Calculated properties

Crystal & Symmetry & Method & Remark & Magnetic moment [μ_B/atom] \\
\hline
AlAsO3 & R-3 & DFT (PBE) & - & 0.00 \\
Suzuki-type Li6VCl8 & - & DFT (r2SCAN) & - & 0.00 \\
LiAgMnBr4 & P2/m & r²SCAN+U+rVV10 & - & 0.00 \\
Cs2MnSe2 & Ibam & DFT (PBE) & - & 0.00 \\
Sc7Zr2Cl11 & Amm2 & DFT (r2SCAN) & - & 0.04 \\
SrMgBiF & P4/nmm & hybrid DFT (HSE06) & - & 0.00 \\
Th7Hg3 & P63mc & DFT (LDA) & - & 0.00 \\
YIrTe & F-43m & DFT (r2SCAN) & - & 0.00 \\
PbO & Pbcm & DFT (PBE) & - & 0.00 \\
chalcopyrite MnGeAs2 & - & DFT (r2SCAN) & - & 0.00 \\
Ni2Ga3 & P-3m1 & DFT (PBE) & - & 0.00 \\
scheelite-type ErVO4 & - & DFT (r2SCAN) & 4f moments left out & 0.00 \\
Fe2Cr5S8 & P-3m1 & DFT (PBE) & - & 0.58 \\
Cu4Mn5F18 & C2 & DFT (r2SCAN) & - & 0.78 \\
HgTe & Cmcm & r²SCAN+D4 & - & 0.00 \\
KCuCr2O8 & C2/m & r²SCAN+U & the magnetic order is undecided & 0.17 \\
RbBr3 & I4/mcm & DFT (r2SCAN) & - & 0.00 \\
NaTl2InF6 & P-3m1 & PBE0 & - & 0.00 \\
BaCoO2 & P3121 & r²SCAN+U+rVV10 & - & 0.00 \\
Ca2Ir2Al & C2/c & DFT (r2SCAN) & - & 0.00 \\
BaY2PtO5 & P4/mbm & DFT (r2SCAN) & - & 0.00 \\
Mg2HF3 & C2/m & hybrid DFT (HSE06) & - & 0.00 \\
LiAuSe & Fddd & r²SCAN+rVV10 & - & 0.00 \\
CsZnAs & P63/mmc & r²SCAN+rVV10 & - & 0.00 \\
LaLuTeSe2 & Cmcm & DFT (r2SCAN) & - & 0.00 \\
LiLuTl & P63/mmc & DFT (r2SCAN) & - & 0.00 \\
BiIn2Te2 & P-3m1 & r²SCAN+rVV10 & - & 0.00 \\
NbReSi4 & Cmmm & DFT (r2SCAN) & - & 0.00 \\
Y3GaGe & Pmc21 & DFT (r2SCAN) & - & 0.00 \\
Na4CoO3 & Cc & DFT (r2SCAN) & - & 0.00 \\
CaGaSi & P63/mmc & DFT (r2SCAN) & - & 0.00 \\
Lu6WO12 & R-3 & DFT (PBE) & - & 0.00 \\